1. surface reaction cyclo[C(C(CH$_2$)$_2$)CH(O)CHC(C)CHCH](a) → cyclo[C(C(CH)(CH$_2$))CH(O)CHC(C)CHCH](a) + H(a) on the Ru(0001) facet: RPBE//rev-vdW-DF2 (remark: not checked against measurements) ΔE$_r$ (each adsorbed species calculated separately) 0.30 eV
2. the reaction SiCH3* → CH3* + Si* on Mo(110) precovered with 12.5 C per nm², 1.12 nm² cell: r2SCAN+rVV10//rev-vdW-DF2 (remark: not checked against measurements; the surface itself rearranges; the layer rearranges into a lower form than its reference; an adsorbed state may be short-lived; the layer has a lower arrangement that the search missed; may include a further rebuilding of the surface) ΔE$_r$ (each adsorbed species calculated separately) -0.53 eV